Calculated properties

| compound | space group | case | experiment | functional | result |
|---|---|---|---|---|---|
| cubic Ti | Pm-3n | (100) facet | Ti (P63/mmc): work function = 4.3 eV (typical literature value) | r²SCAN | work function φ 3.80 eV |
| monoclinic Cu₂ZnSnTe₂Se₂ | C2 | Naᵢ defect | - | the study of a defect (r²SCAN+rVV10, against HSE06's band edges) | energy of formation of the defect with the Fermi energy at the gap centre, in the growth limit that favours it 1.30 eV; formation energy of the interstitial with the Fermi level at midgap, referenced to the pure element -0.50 eV |
| BaRu2Sb2 | I4/mmm | (001) surface | - | r²SCAN+rVV10 | work function φ 1.68 eV |
| LiNi2Sn | Fm-3m | (111) surface, no spin | - | r²SCAN | surface energy γ 1.21 J m⁻² |